r2SCAN+U run on FeO (space group C2/c) finished: magnetization M = 0.00 Bohr magnetons per atom
Meep, on r2SCAN run on Bi2Ir2O7 (space group Fd-3m), gap: HSE06, wavelength: 248, period: 100, width: 30, height: 150 finished: extinction ratio of the wire grid at 248 nm = 44.2 dB, wire-grid polarizer transmittance at 248 nm = 42 %
r2SCAN run on Co3Fe3Ga2 (space group Pmmm) finished: rigidity modulus = 84 GPa, Young's modulus (Y) = 218 GPa
r2SCAN run on BiSc2Se (space group R-3m) finished: magnetization M = 0.00 Bohr magnetons per atom
r2SCAN+rVV10 run on FeInRuTa (space group F-43m) finished: maximum magnetic moment on an individual atom = 2.27 Bohr magnetons, magnetization = 0.00 T, spin polarization ratio at the Fermi energy (absolute value) = 0.00 %, magnetic energy difference ΔE = E_other − EFM (lowest-energy other order) = -27 meV per magnetic atom
r2SCAN+rVV10 run on As2InSe6(2 2 -1) slab (space group C2/c) finished: surface energy per unit area = 0.22 J/m^2
r2SCAN+U run on AuCo2HO4 (space group R-3m) finished: compression modulus = 222 GPa
Boltzmann equation in r2SCAN run on MgNb4O10 (space group P1) finished: wave-like tunneling fraction of the lattice thermal conductivity at 300 K from the Boltzmann transport equation with r2SCAN = 6.61 %, ratio of κL in the most conductive direction to that in the least conductive at 300 K (Boltzmann transport, r²SCAN) = 1.45, lattice contribution to the thermal conductivity along the least conducting axis at 300 K, calculated by solving the BTE with the r²SCAN functional = 5.11 W/mK, average phonon linewidth-to-frequency ratio at 300 K from the Boltzmann transport equation with r2SCAN = 1.68 %, BTE-calculated mean phonon thermal conductivity κph at 300 K using the r²SCAN functional = 6.05 W/mK
r2SCAN run on NOSc2 (space group P4/nmm), spin-orbit: if heavy finished: ρ(300 K) for 8 nm × 8 nm wire (r2SCAN, SOC-corrected where applicable) = 24.8 μΩ·cm
r2SCAN, from the optical spectrum run on Ti16Co13 (space group I-43m) finished: free-carrier plasma frequency ωp = 0.92 eV
r2SCAN run on Sc2GaAl5 (space group I4mm) finished: calculated density = 3.53 g/cc, decomposition energy ΔEd (compound minus competing phases) = 48 meV/atom, cohesive energy Ec = 4.05 eV/atom, D(EF) = 0.40 per eV per atom
r2SCAN run on As5CaCo4GeNaTi2W2 (space group Pm) finished: heat of formation = -0.57 eV/atom
r2SCANh, of the electrons alone, at long wavelengths run on rhombohedral CdO3Ti finished: refractive index anisotropy (Δn) = 0.154, refractive index n = 2.204
r2SCAN+rVV10 run on Sr2PaP3 (space group C2/c) finished: heat of formation = -1.41 eV/atom
r2SCAN run on Ag4Ba3Ga4(1 1 2) slab (space group Immm) finished: work function Φ = 3.03 eV
HSE06 run on BeNaP (space group P6_3/mmc) finished: minimum vertical separation between the two lowest conduction bands near the CBM (HSE06, up to 5 eV) = 0.41 eV, limited conduction-band DOS effective mass from HSE06 = 2.26 m0